In the lab, unstrained TiSe2 (P-3m1) shows a refractive index of 5.92.
Q: What does MS2 give for 1T-TiSe2 (uniaxially strained by -1.5% along [1-100])?
A: The reflectance at 589 nm is 37.30 %, the index of refraction at 589 nm is 2.058, the optical extinction coefficient at a wavelength of 589 nm is 1.944, the index of refraction at 193 nm is 1.118 and the optical extinction coefficient at a wavelength of 193 nm is 1.593.

Task: estimate the r2SCAN+rVV10 result for Ir2PtPd (P4/mmm).
Answer: E_f 0.16 eV per atom

Q: What does r2SCAN+D3(BJ) give for WCu6Ti5 (Cmmm)?
A: The atomic volume is 13.8 Å3/atom.

Q: What does HSE06 give for Ti2TaIr (Ama2) (remark: doubtful: it includes the strain energy of another functional's geometry)?
A: The E_f is -0.64 eV per atom.